A surface N atom (bonded to 5 Ti, and to Al of the adsorbate; 0.2 Å above the adsorbate-free surface's top heavy atom) beside intact adsorbed AlMeCl2 on bare TiN(100) (coverage 0.86 per nm²) was studied in r2SCAN ΔSCF on r2SCAN+rVV10 geometries (remark: its lab check passed, but had no case like this), where its core-level N 1s binding energy (from the Fermi level, calibrated to one measured line) equals 397.29 eV, its core-level N 1s binding-energy shift (relative to the substrate's own line) equals 0.07 eV, its initial-state part of the N 1s shift (relative to the substrate's own line) equals -0.07 eV and its final-state (screening) part of the N 1s shift (relative to the substrate's own line) equals 0.14 eV. An O atom (bonded to 1 H at 0.97 Å and 2 Hf at 2.23 to 2.25 Å; bonded to the added H; at the interface) at interstitial H (charge +1; 0.4 Å into the amorphous HfO2 from the interface) in a stack of a-HfO2-coated a-InGaZnO4 was studied in r2SCAN ΔSCF on HSE06 geometries (remark: atoms' shifts narrowly missed their lab check; one small model of the interface; includes a wider rearrangement of the stack), where its core-level O 1s binding-energy shift (relative to the mean line inside the atom's own layer without the defect) equals 1.64 eV. a Si dangling bond (backed by three Si) near the interface of SiO2 on Si(001) (model 3) (0.8 Å into the Si from interface 2, total charge 0, reaction: Si• + H2O → Si-OH + H) was studied in HISS + transition-state theory with a kT/h prefactor (remark: one path at one site in one model; the bonds that change differ from those named; the released atom ends up bonded, not free; the reactants have a lower arrangement; not checked against measurements), where its log10 of the zero-point-corrected forward rate per second (at 125 °C) equals 2.4 and its log10 of the zero-point-corrected forward rate per second (at 400 °C) equals 6.9. Within LDA on r2SCAN+rVV10 geometries, a wurtzite Al0.67Sc0.33N (0001) film on a Pt(111) bottom contact and under a Pd(111) top contact, electrodes shorted (8 cation planes thick, ordered alloy with zigzag chains of the rarer cation, fcc Pt and fcc Pd strained to fit the film, abrupt single-domain model) (remark: not checked against measurements; such voltages were far off in lab checks, mostly with the wrong sign) is found to have a built-in voltage (top electron barrier minus bottom, at zero displacement field) of -0.03 V. Within r2SCAN-D4//ωB97X-D3(BJ), the gas-phase dissociative electron attachment e⁻ + Sc(SMe)3 → Sc(SMe)2 + SMe⁻ (remark: not checked against measurements) is found to have a thermochemical threshold energy at 0 K of 2.07 eV. Within ωB97M-V/SMD//B3LYP-D4, the third transition state in the aqueous cleavage of the Si-O bond of SiF-O at a corner of the prism Si6O9, on the edge between its two triangles, whose other corners bear H (a cluster model of SiO2) by water (3 further explicit waters, in pure water, associative path; at this point: 2 H transfers) is found to have a Si-O Wiberg bond order (bond to the leaving group) of 0.37, an intrinsic atomic orbital charge on the central Si of 1.92 e and an intrinsic atomic orbital charge on the leaving O of -0.88 e. Ge–N bond cleavage in GeF3-NH2 (a cluster model of the oxidized germanium nitride surface) by F⁻ in aqueous solution (microsolvated by 3 extra waters, 1 mol/L etchant, associative route) was studied in ωB97M-V/SMD//B3LYP-D4 (remark: this method missed its lab check; no saddle was found, so a constrained structure stands in for it), where its Gibbs energy of the first transition state relative to the separated reactants (Ge-O forms, 25 °C) equals 28.1 kJ/mol. Within r2SCAN+rVV10, a single Al adatom on the Al_0.75Au_0.25 surface alloy on Al(111) (alloyed in the top layer only) (remark: this method missed its lab check on metal adatoms; the added element's arrangement is assumed) is found to have an adsorption energy from the free atom (negative if bound) of -2.809 eV.